Within LAK on r2SCAN+rVV10 geometries, γ-InSe (R3m) with Si on 2% of the In sites (3.4×10²⁰ cm⁻³) (bulk layered crystal, periodic array of neutral dopants, site beside 3 Se and 1 In (in its layer's lower half, along z), at the undoped r2SCAN+rVV10 lattice, site symmetry 3m, no spin-orbit coupling) (remark: the same calculation in HSE06 missed its lab check; another form is close in energy, and other methods may prefer it) is found to have an electron optical mass parallel to c for the rigid-band host at equal carrier concentration of 0.295 m0 and an optical effective mass perpendicular to the c axis (undoped host, rigid bands, same electron concentration) of 0.337 m0.
Within LAK on r2SCAN geometries, Zn₂SnO₄ (P₄₁₂₂) with 3.12% of the Zn atoms replaced by Ge (7.7×10²⁰ cm⁻³) (periodically repeated neutral dopants, site with 6 O neighbors and point symmetry 2, r2SCAN lattice constants of the pristine host, no SOC) (remark: the same calculation in HSE06 missed its lab check; another form is close in energy, and other methods may prefer it) is found to have an electron optical mass parallel to c for the rigid-band host at equal carrier concentration of 0.460 m0 and an optical effective mass perpendicular to the c axis (undoped host, rigid bands, same electron concentration) of 0.470 m0.
Within TASK on r2SCAN geometries, Si₃Ge:Sb (P-4m2, [Sb] = 1.9×10²⁰ cm⁻³, 1.56% of Ge sites) (long-range-ordered alloy, regularly spaced neutral dopants, constrained to the pristine r2SCAN cell, no SO coupling) (remark: the same calculation in HSE06 missed its lab check) is found to have an electron optical mass parallel to c for the rigid-band host at equal carrier concentration of 0.290 m0 and an optical effective mass perpendicular to the c axis (undoped host, rigid bands, same electron concentration) of 0.611 m0.
GaAlAs₂:Be (P-4m2, [Be] = 3.4×10²⁰ cm⁻³, 3.12% of Ga sites) (long-range-ordered alloy, regularly spaced neutral dopants, constrained to the pristine r2SCAN cell, no SO coupling) was studied in TASK on r2SCAN geometries (remark: the same calculation in HSE06 missed its lab check), where its optical effective mass along c of the undoped host in the rigid-band approximation at the same hole concentration equals 0.460 m0 and its optical effective mass perpendicular to the c axis of the undoped host in the rigid-band approximation at the same hole concentration equals 0.466 m0.
ZnO:Ta (P6₃mc) with [Ta] = 5.9×10²⁰ cm⁻³ (1.39% of Zn sites) (regular array of uncharged dopant atoms, r2SCAN-optimized cell of the undoped host, site point group 3m, spin-orbit effects omitted) was studied in r²SCAN (remark: the same calculation in HSE06 missed its lab check; another form is close in energy, and other methods may prefer it), where its electron optical mass parallel to c for the rigid-band host at equal carrier concentration equals 0.385 m0 and its optical effective mass perpendicular to the c axis (undoped host, rigid bands, same electron concentration) equals 0.401 m0.
Within HSE06 on r2SCAN geometries, rutile GeO2 (P42/mnm) with F on 2.08% of the O sites (1.5×10²¹ cm⁻³) (periodic array of neutral dopants, at the undoped r2SCAN lattice, no spin-orbit coupling) (remark: this method missed its lab check) is found to have an electron optical mass parallel to c for the rigid-band host at equal carrier concentration of 0.408 m0 and an optical effective mass perpendicular to the c axis (undoped host, rigid bands, same electron concentration) of 0.510 m0.
Within LAK on r2SCAN geometries, α-Ga₂O₃ (R-3c) with a 3.12% Ta fraction on the Ga sublattice (1.3×10²¹ cm⁻³) (neutral dopant array, unrelaxed cell (undoped r2SCAN lattice), site symmetry 1, SOC off) (remark: the same calculation in HSE06 missed its lab check; another form is close in energy, and other methods may prefer it) is found to have an electron optical mass parallel to c for the rigid-band host at equal carrier concentration of 0.455 m0 and an optical effective mass perpendicular to the c axis (undoped host, rigid bands, same electron concentration) of 0.430 m0.
GaAlAs₂:C (P-4m2, [C] = 6.8×10²⁰ cm⁻³, 3.12% of As sites) (long-range-ordered alloy, regularly spaced neutral dopants, constrained to the pristine r2SCAN cell, no SO coupling) was studied in r²SCAN (remark: the same calculation in HSE06 missed its lab check), where its optical effective mass along c of the undoped host in the rigid-band approximation at the same hole concentration equals 0.482 m0 and its optical effective mass perpendicular to the c axis of the undoped host in the rigid-band approximation at the same hole concentration equals 0.485 m0.
InN:O (P63mc, [O] = 2.0×10²¹ cm⁻³, 6.25% of N sites) (neutral dopants in a periodic supercell, undoped r2SCAN lattice parameters, without SOC) was studied in LAK on r2SCAN geometries (remark: the same calculation in HSE06 missed its lab check), where its electron optical mass parallel to c for the rigid-band host at equal carrier concentration equals 0.532 m0 and its optical effective mass perpendicular to the c axis (undoped host, rigid bands, same electron concentration) equals 0.569 m0.
Si₃Ge:Bi (P-4m2, [Bi] = 1.9×10²⁰ cm⁻³, 1.56% of Ge sites) (long-range-ordered alloy, regularly spaced neutral dopants, constrained to the pristine r2SCAN cell, no SO coupling) was studied in r²SCAN (remark: the same calculation in HSE06 missed its lab check), where its electron optical mass parallel to c for the rigid-band host at equal carrier concentration equals 0.311 m0 and its optical effective mass perpendicular to the c axis (undoped host, rigid bands, same electron concentration) equals 0.581 m0.
Zn₂SnO₄ (P₄₁₂₂) with 6.25% Ti substitution for Zn (1.5×10²¹ cm⁻³) (periodically repeated neutral dopants, site with 6 O neighbors and point symmetry 2, r2SCAN lattice constants of the pristine host, no SOC) was studied in r²SCAN (remark: the same calculation in HSE06 missed its lab check), where its electron optical mass parallel to c for the rigid-band host at equal carrier concentration equals 0.465 m0 and its optical effective mass perpendicular to the c axis (undoped host, rigid bands, same electron concentration) equals 0.474 m0.
In_Cd-doped wurtzite CdS (P63mc, 2.78% of Cd sites, 5.5×10²⁰ cm⁻³) (periodically arranged neutral impurities, cell dimensions from r2SCAN+rVV10 for the undoped crystal, no spin-orbit interaction) was studied in LAK on r2SCAN geometries (remark: the same calculation in HSE06 missed its lab check), where its electron optical mass parallel to c for the rigid-band host at equal carrier concentration equals 0.364 m0 and its optical effective mass perpendicular to the c axis (undoped host, rigid bands, same electron concentration) equals 0.393 m0.
HfS₂(P-3m1):N_S 5.56%, 1.7×10²¹ cm⁻³ (bulk layered material, ordered neutral dopants, lattice constants fixed at pristine r2SCAN+rVV10 values, SOC neglected) was studied in HSE06 on r2SCAN+rVV10 geometries (remark: this method missed its lab check), where its optical effective mass along c of the undoped host in the rigid-band approximation at the same hole concentration equals 0.626 m0 and its optical effective mass perpendicular to the c axis of the undoped host in the rigid-band approximation at the same hole concentration equals 0.964 m0.
anatase TiO₂ (I41/amd) doped with H on 0.781% of the O sites (4.6×10²⁰ cm⁻³) (neutral dopants in a periodic supercell, undoped r2SCAN lattice parameters, without SOC) was studied in r²SCAN (remark: the same calculation in HSE06 missed its lab check), where its electron optical mass parallel to c for the rigid-band host at equal carrier concentration equals 5.09 m0 and its optical effective mass perpendicular to the c axis (undoped host, rigid bands, same electron concentration) equals 0.541 m0.
Zn₂SnO₄ (P₄₁₂₂) with 6.25% Mo substitution for Zn (1.5×10²¹ cm⁻³) (uncharged dopants in a regular array, each next to 6 oxygen atoms, r2SCAN lattice as before doping, SOC ignored) was studied in TASK on r2SCAN geometries (remark: the same calculation in HSE06 missed its lab check), where its electron optical mass parallel to c for the rigid-band host at equal carrier concentration equals 0.482 m0 and its optical effective mass perpendicular to the c axis (undoped host, rigid bands, same electron concentration) equals 0.489 m0.